DFT results

Task: estimate the DD-RSH-CAM result for substitutional silicon on the aluminum site (Si_{Al}) in ordered Ga0.25Al0.75N in Pmn21, No. 31 (position 2a, x/a = 0, y/b = 0.83, z/c = 0.5).
Answer: transition level above valence band (+1/0) 5.68 eV and transition level below conduction band (+1/0) 0.06 eV

Q: What does HSE06 give for substitutional chlorine on the oxygen site (Cl_{O}) in barium platinum oxide Ba5Pt2O9 in P321, No. 150 (Wyckoff site 6g, x = 0.18, y = 0.49, z = 0.03)?
A: The transition level above valence band (+1/0) is 1.56 eV, the transition level below conduction band (+1/0) is 2.11 eV, the transition level above valence band (0/-1) is 1.80 eV and the transition level below conduction band (0/-1) is 1.88 eV.

Q: What does HSE06 give for substitutional vanadium on the magnesium site in ordered Mg0.5Cd0.25Zn0.25O in I-42m, No. 121 (remark: further charges may be stable)?
A: The transition level above valence band (+3/+2) is 0.59 eV, the transition level below conduction band (+3/+2) is 2.39 eV, the transition level above valence band (+2/+1) is 1.68 eV and the transition level below conduction band (+2/+1) is 1.31 eV.

Q: What does r2SCAN with HSE06 band edges give for substitutional aluminum on the carbon site (Al_{C}) in LiB13C2 in Imma, No. 74?
A: The transition level above valence band (+1/0) is 1.23 eV, the transition level below conduction band (+1/0) is 2.16 eV, the transition level above valence band (0/-1) is 2.27 eV and the transition level below conduction band (0/-1) is 1.12 eV.